First-principles data

- Fe₃OsSb₈ (space group P2/m): r2SCAN meta-GGA formation energy 0.1 eV per atom
- LiPb₂O₂Br (space group Pmmn): r2SCAN meta-GGA formation energy -1.4 eV per atom